Within PBEsol ΔSCF on r²SCAN+rVV10 geometries, a surface Zn atom (bonded to 3 O, and to N of the adsorbate; 1.6 Å below the adsorbate-free surface's top heavy atom) beside reacted Ti(NMe2)4 (split into C6H18N3Ti (on O and Zn) and C2H6N (on Ga)) on clean surface of InGaZnO4 in the amorphous phase (at a coverage of 0.86/nm²) (remark: its lab check passed, but had no case like this; one small patch, and a learned potential made the glass; other products may be lower) is found to have an EB(Zn 2p3/2) − EB(substrate Zn 2p3/2) of -0.05 eV. A surface Zn atom (bonded to 4 O; 1.3 Å below the adsorbate-free surface's top heavy atom; one of 3 alike) beside the adsorbed product of the step O-ZnEt* + O3 → O-Zn(CH2CH2-OOOH)* (earlier: ZnEt2 binds at O-H and loses Et as C2H6) on hydroxyl-terminated wurtzite ZnO(0001) with bridging OH at a surface density of 5.6 nm⁻² (at a coverage of 0.92/nm²) was studied in r²SCAN ΔSCF on r²SCAN+rVV10 geometries (remark: its lab check passed, but had no case like this; the slab has an unscreened polarization field; the slab's own field lowers the top's lines by roughly 0.2 eV against the substrate's; the product may have lower forms), where its EB(Zn 2p3/2) − EB(substrate Zn 2p3/2) equals 0.32 eV and its initial-state part of BE(Zn 2p3/2) − BE(substrate Zn 2p3/2) equals 0.22 eV.